Simulation summary

| crystal | space group | system | method | remark | result |
|---|---|---|---|---|---|
| AlRu$_{4}$Nb$_{3}$ | P4/mmm | neutral antisite Al on the Nb sublattice (Al$_{\mathrm{Nb}}$) (14-fold site), 32 atoms per supercell, pure elements as reference | hybrid DFT (HSE06) | doubtful: it includes the strain energy of another functional's geometry | formation enthalpy -1.53 eV |
| Cu$_{3}$Co$_{4}$ | R$\bar{3}$m | - | DFT (PBEsol) | - | bulk modulus B 203 GPa |
| CuPdPtFe | I$\bar{4}$m2 | substitutional Co on the Pd site (Co$_{\mathrm{Pd}}$), on 1 of 8 sublattice sites | DFT (r2SCAN) | - | lattice parameter a 3.944 Å; c 6.927 Å; ⟨d⟩ from the doped site to its 12 NNs 2.637 Å; atomic volume change ΔΩ/Ω$_{0}$ -0.863 % |
| ordered KRhSe$_{0.5}$S$_{1.5}$ | Cm | - | DFT (r2SCAN) | - | formation enthalpy -0.93 eV/atom |
| In$_{4}$IrCo | I422 | - | DFT (PBEsol) | - | mean atomic volume 18.9 Å^3/atom |
| Al$_{3}$Ag$_{7}$ | P$\bar{1}$ | - | DFT (PBEsol) | - | formation enthalpy -0.10 eV/atom |
| Heusler GaCu$_{2}$Sc | - | (110) surface plane, slab thickness = 6.5 Å | HISS | - | calculated VBM–CBM gap 0.00 eV |
| SnAg$_{2}$MgSe$_{4}$ | C2 | - | DFT (r2SCAN) | - | direction-averaged hole mass m$_{h}$ (harmonic mean) 0.308 m_e; median optical excitation energy 4.631 eV |
| ordered Hf$_{0.8}$Zr$_{0.2}$S$_{2}$ | P$\bar{3}$m1 | substitutional Ta on the Hf site (Ta$_{\mathrm{Hf}}$) (site 2 of 2), on 1 of 12 sublattice sites | DD-r2SCANH | doubtful | total spin moment m$_{s}$ of the cell 0.500 Bohr magnetons; largest single-site spin moment (m$_{max}$) 0.216 Bohr magnetons |
| UAsTe | P4/nmm | (100) surface plane, slab thickness = 6.1 Å | PBEsol+SOC | - | surface energy 1.13 J m-2 |
| NiCu6Ge | Amm2 | - | DFT (r2SCAN) | - | mean atomic volume 11.7 Å^3/atom |
| CoTa | Cmcm | (110) surface plane, slab thickness = 12.7 Å | r2SCAN+SOC | - | calculated VBM–CBM gap 0.00 eV |
| Al$_{9}$Ag$_{2}$Cu$_{4}$ | C2 | - | PET-OMAD-S (machine-learned potential) | - | bulk modulus B 100 GPa |
| ordered In$_{0.5}$Ga$_{0.5}$S$_{0.5}$Te$_{0.5}$ | Pm | substitutional Bi on the Te site (Bi$_{\mathrm{Te}}$) (4-fold site), on 1 of 8 sublattice sites | DFT (PBEsol) | - | substitution energy 1.12 eV |
| Ba6Ga5N | R-3c | - | hybrid DFT (HSE06) | - | electronic density of states near the Fermi level (within about 0.4 eV) 0.416 states/eV per atom |
| PtPd$_{7}$Ge$_{4}$Si$_{4}$ | Cm | long dopant–dopant distance | DFT (PBEsol) | - | electronic density of states near the Fermi level (within about 0.4 eV) 0.266 states/eV per atom; pairwise interaction energy ΔE$_{int}$ (positive = repulsive) -0.071 eV |
| VGe2 | Fmmm | - | PBEsol+DMFT | - | max. long-lived d moment (PM state) 0.176 Bohr magnetons; largest instantaneous d-shell magnetic moment 1.900 Bohr magnetons; quasiparticle mass enhancement 1/Z 1.246 |
| beta-Hg | I4/mmm | - | DFT (r2SCAN) | doubtful: it relaxed to a cell whose proportions differ from the given one's by over 8% | electronic density of states near the Fermi level (within about 0.4 eV) 0.163 states/eV per atom |
| CaY2InN | P4/mmm | - | r2SCAN+SOC | - | electronic density of states near the Fermi level (within about 0.4 eV) 0.220 states/eV per atom |
| fluorite-type PtSn2 | Fm-3m | - | EV93 | - | electronic density of states near the Fermi level (within about 0.4 eV) 0.325 states/eV per atom |
| In$_{2}$BaTe$_{4}$ | P4/nbm | (101) surface plane, slab thickness = 13.6 Å | r2SCAN+D4 | - | surface energy 0.50 J m-2 |
| PtAgCu2 | P4/mmm | Li substituting for Ag, 1 in 8 | DFT (r2SCAN) | - | electronic density of states near the Fermi level (within about 0.4 eV) 0.374 states/eV per atom |
| LT-PtTiGe | - | substitutional Ir on the Ge site (Ir$_{\mathrm{Ge}}$), on 1 of 8 sublattice sites | PBEsol+SOC | doubtful: the moment doesn't fit the electron count, so bands are partly filled on this k-mesh | total spin moment m$_{s}$ of the cell 0.544 Bohr magnetons; largest single-site spin moment (m$_{max}$) 0.195 Bohr magnetons; maximum absolute local orbital moment 0.080 Bohr magnetons |
| ordered Cd$_{0.25}$Zn$_{0.75}$S$_{0.5}$Se$_{0.5}$ | Pm | neutral antisite S on the Cd sublattice (S$_{\mathrm{Cd}}$), supercell of 32 atoms | HISS | - | calculated largest gap near E$_{F}$ 2.672 eV; calculated energy of the lowest unoccupied state relative to the highest occupied state 2.672 eV |
| Zr$_{5}$Sb$_{3}$S | P$\bar{3}$1m | neutral vacancy on the Sb sublattice (V$_{\mathrm{Sb}}$), 54 atoms per supercell, pure elements as reference | hybrid DFT (HSE06) | doubtful: it includes the strain energy of another functional's geometry | formation enthalpy 3.44 eV |
| Co$_{6}$Nb$_{5}$Ta$_{2}$ | R$\bar{3}$m | (10$\bar{1}$1) surface plane, slab thickness = 12.6 Å | hybrid DFT (HSE06) | - | electronic density of states near the Fermi level (within about 0.2 eV) 0.780 states/eV per atom |
| Cu2HgSnS4 | I-42m | Se substituting for Sn, 1 in 5 | DFT (PBEsol) | - | substitution energy 2.30 eV |
| double perovskite CoCa$_{2}$TeO$_{6}$ | - | (010) surface plane, slab thickness = 8.4 Å | DFT (PBEsol) | - | largest single-site spin moment (m$_{max}$) 2.583 Bohr magnetons |
| Cs2CaCd2S4 | C2/m | (010) surface, 4.2 Å film | hybrid DFT (HSE06) | - | mean distance to the closest neighbouring atom 2.647 Å; separation of the film's two opposite outermost atomic planes 2.360 Å; closest atom–atom distance 2.378 Å |
| Pt$_{2}$ZrSe$_{4}$Te$_{2}$ | Cm | - | r2SCAN+D3(BJ) | - | mean atomic volume 24.4 Å^3/atom |
| SnTi$_{6}$Sb$_{2}$ | P$\bar{6}$2m | (10$\bar{1}$0) surface plane, slab thickness = 6.2 Å | DFT (r2SCAN) | - | mean distance to the closest neighbouring atom 2.763 Å; separation of the film's two opposite outermost atomic planes 4.275 Å; closest atom–atom distance 2.718 Å |
| PtNbGe | P$\bar{6}$m2 | (11$\bar{2}$0) surface plane, slab thickness = 10.8 Å | hybrid DFT (HSE06) | - | electronic density of states near the Fermi level (within about 0.2 eV) 0.452 states/eV per atom |